First-principles data

SrH4O3 in Pmc21, (100) in-plane biaxial strain of -0.8%
functional: optB88-vdW
remark: doubtful
hole mass (harmonic mean over directions): 2.801 m_e

Sn2SSe3 in P-3m1, +1% (0001) biaxial strain, out-of-plane dimension fixed
functional: r2SCAN+D3(BJ)
hole mass (harmonic mean over directions): 0.804 m_e
energy relative to the unstrained cell: 2.203 meV/atom
mean in-plane stress, positive in tension: 1.420 GPa

ZnSiO3 in Ibam
functional: DFT-PBEsol
hole mass (harmonic mean over directions): 1.581 m_e

Ti2ZrHfO8 in Pm, uniaxially strained by +1% along [001]
functional: RPBE
remark: doubtful
hole mass (harmonic mean over directions): 2.774 m_e

ErNbO4 in Cmmm
functional: DFT-PBE
remark: doubtful
hole mass (harmonic mean over directions): 1.486 m_e

hexagonal CdTe
functional: PBE+SOC
hole mass (harmonic mean over directions): 0.111 m_e
experiment: CdTe (F-43m): hole mass = 0.72 m_e

perovskite BiSrO3, (001) in-plane biaxial strain of +3%
functional: DFT-r2SCAN
remark: doubtful
hole mass (harmonic mean over directions): 0.924 m_e

MgGeO2 in Pnma
functional: GLLB-SC
hole mass (harmonic mean over directions): 0.990 m_e

CsRbCu2Hf2N4 in I-42m
functional: DFT-PBE
remark: doubtful: the gap is so narrow that the bands may be inverted
hole mass (harmonic mean over directions): 1.513 m_e

CsH2AsO4 in P21
functional: PBE+D3(BJ)
hole mass (harmonic mean over directions): 5.873 m_e

CdHgZn2S4 in P3m1
functional: DFT-PBE
hole mass (harmonic mean over directions): 0.300 m_e
shear modulus (Hill average): 21.74 GPa
Young's modulus (Hill average): 58.02 GPa
elastic constant C11: 84.81 GPa
elastic constant C12: 43.76 GPa

6H-SiC in P63mc, +2.4% biaxial strain in the (11-20) plane
functional: GFN1-xTB (tight binding)
hole mass (harmonic mean over directions): 1.001 m_e
experiment: SiC (6H, P63mc): hole mass = 1 m_e (p-type, Hall measurements)

AlGaSc2O6 in Cm
functional: DFT-PBEsol
remark: doubtful
hole mass (harmonic mean over directions): 1.759 m_e

CdZn3O4 in Amm2
functional: TPSS
hole mass (harmonic mean over directions): 0.261 m_e

NaAgH2O2 in P21212, +2% uniaxial strain along [100]
functional: DFT-PBE
remark: doubtful
hole mass (harmonic mean over directions): 1.622 m_e

Mg2Ge2N3Cl3 in R3, (10-10) in-plane biaxial strain of +3.6%
functional: DFT-PBEsol
remark: doubtful
hole mass (harmonic mean over directions): 0.893 m_e

Al2YInN4 in P3m1
functional: DFT-PBE
hole mass (harmonic mean over directions): 0.665 m_e
shear modulus (Hill average): 45.34 GPa
Young's modulus (Hill average): 122.7 GPa
elastic constant C11: 222.0 GPa
elastic constant C12: 88.51 GPa

Sn2LaLiO6 in Fm-3m
functional: PBEsol+D3(BJ)
remark: doubtful
hole mass (harmonic mean over directions): 1.203 m_e

Mo3WS8 in P-6m2
functional: DFT (LDA)
hole mass (harmonic mean over directions): 0.754 m_e

K2TaNbO6 in P4/mmm, at 4 GPa
functional: DFT-PBEsol
remark: doubtful
hole mass (harmonic mean over directions): 1.433 m_e

BAl3As4 in Amm2, +1.5% biaxial strain in the (100) plane
functional: DFT (LDA)
remark: doubtful: the gap is so narrow that the bands may be inverted
hole mass (harmonic mean over directions): 0.152 m_e

Sn2BiNbO6 in Pmm2
functional: rVV10
remark: doubtful
hole mass (harmonic mean over directions): 1.708 m_e

Cd2STe in P-4m2
functional: DFT-PBE
hole mass (harmonic mean over directions): 0.158 m_e

PbF2 in P41212
functional: DFT (LDA)
hole mass (harmonic mean over directions): 2.569 m_e

InCu2ScO4 in P2/m
functional: PBE+U
remark: doubtful
hole mass (harmonic mean over directions): 2.946 m_e

perovskite KZnF3 in Pm-3m, -2% uniaxial strain along [001]
functional: DFT-PBEsol
remark: doubtful
hole mass (harmonic mean over directions): 1.079 m_e

delafossite CuInO2, at a pressure of 1.5 GPa
functional: DFT-PBEsol
remark: doubtful
hole mass (harmonic mean over directions): 3.057 m_e

ScTaO4 in P-4m2
functional: LAK
hole mass (harmonic mean over directions): 1.201 m_e

AlF3 in Pm-3m, -1% biaxial strain in the (001) plane
functional: r2SCAN+D3(BJ)
remark: doubtful
hole mass (harmonic mean over directions): 2.256 m_e

Al2LuLaO6 in R32, (0001) in-plane biaxial strain of -2.4%
functional: DFT-PBE
remark: doubtful
hole mass (harmonic mean over directions): 1.725 m_e

PtSnS4 in P2/m
functional: DFT-PBE
hole mass (harmonic mean over directions): 0.484 m_e

SnZn2GeO6 in R3, (0001) in-plane biaxial strain of +1.5%
functional: DFT-PBEsol
hole mass (harmonic mean over directions): 2.748 m_e